## bilayer of WSSe (S-W-Se from the bottom) on WSSe (Se-W-S from the bottom) with its upper layer shifted 1/6 of the cell's long diagonal from AbA AbA stacking, at -4% biaxial strain, sites lettered from the bottom, anions in capitals, AbA BcB is at 1/3
r²SCAN+rVV10 results
remark: not checked against measurements
E − E(AbA BcB): 38.94 meV per unit cell
spacing of the atomic planes bounding the van der Waals gap: 3.465 Å
dipole potential step (upper vacuum relative to lower vacuum): -8.8 mV